DFT results

When a HfO2(010) [Pbca]/cubic HfN(100) junction is calculated with r2SCAN+rVV10 (remark: this method missed its lab check), the out-of-plane static dielectric constant of the film is 22.6.
When a rhombohedral LaAlO3(01-12)/bcc Nb(100) junction, which rearranged is calculated with r2SCAN+rVV10 (remark: this method missed its lab check), the out-of-plane static dielectric constant of the film is 26.1.
When Ia-3 Lu2O3(110) on Fm-3m NiSi2(110) is calculated with r2SCAN+rVV10 (remark: this method missed its lab check), the out-of-plane static dielectric constant of the film is 12.4.
We ran r2SCAN+rVV10 on a HfO2(011) [Pbca]/fcc Au(111) junction (remark: this method missed its lab check) and found that its out-of-plane static dielectric constant of the film is 20.0.
When Fd-3m ZnGa2O4(110) on Fm-3m Ni(110) is calculated with r2SCAN+rVV10 (remark: this method missed its lab check), the out-of-plane static dielectric constant of the film is 10.5.
When a tetragonal MgF2(100)/fluorite-type NiSi2(110) junction is calculated with r2SCAN+rVV10 (remark: this method missed its lab check), the out-of-plane static dielectric constant of the film is 5.38.
When a rhombohedral Al2O3(0001)/fcc Al(111) junction is calculated with r2SCAN+rVV10 (remark: this method missed its lab check), the out-of-plane static dielectric constant of the film is 11.3.
We ran r2SCAN+rVV10 on a perovskite YScO3(001)/cubic NiAl(110) junction (remark: this method missed its lab check) and found that its out-of-plane static dielectric constant of the film is 23.9.
When a tetragonal Zr3GeO8(101)/fcc Pt(111) junction is calculated with r2SCAN+rVV10 (remark: this method missed its lab check), the out-of-plane static dielectric constant of the film is 26.2.
We ran r2SCAN+rVV10 on a hexagonal BN(0001)/fcc Al(111) junction (remark: this method missed its lab check) and found that its out-of-plane static dielectric constant of the film is 3.27.
When an orthorhombic Si2N2O(110)/fcc Cu(100) junction is calculated with r2SCAN+rVV10 (remark: this method missed its lab check), the out-of-plane static dielectric constant of the film is 5.93.
When an orthorhombic CaZrO3(010)/hexagonal MoN(10-10) junction is calculated with r2SCAN+rVV10 (remark: it rests on a soft mode; this method missed its lab check), the out-of-plane static dielectric constant of the film is 47.7.
When Pnma YF3(010) on Im-3m Mo(110) is calculated with r2SCAN+rVV10 (remark: this method missed its lab check), the out-of-plane static dielectric constant of the film is 8.95.
When a hexagonal BN(0001)/ML WSe2 junction is calculated with r2SCAN+rVV10 (remark: this method missed its lab check), the out-of-plane static dielectric constant of the film is 3.26.
When a trigonal Si3N4(10-10)/hexagonal Co(10-11) junction, which rearranged is calculated with r2SCAN+rVV10 (remark: this method missed its lab check), the out-of-plane static dielectric constant of the film is 7.84.
We ran r2SCAN+rVV10 on an orthorhombic PbZrO3(001) (distorted by relaxation)/cubic TiN(100) junction (remark: carriers leaked into the film; it rests on a soft mode; this method missed its lab check) and found that its out-of-plane static dielectric constant of the film is 89.7.